Calculated properties

compound & symmetry & system & theory & remark & highest local vibrational mode (LVM) frequency with only this atom allowed to move [cm^-1] & ν̃_E (intermediate-stiffness axis, all other atoms fixed) [cm^-1] & lowest principal Einstein frequency of the atom with the rest of the lattice held fixed [cm^-1] \\
\hline
IGZO & P2/m & $\mathrm{N_{i}}$, Ga and Zn ordered in rows, charge +2, C1 symmetry, atom: the defect's N, with 2 O and 1 In as neighbours & r2SCAN & further local modes may be missing & 994 & 791 & 210 \\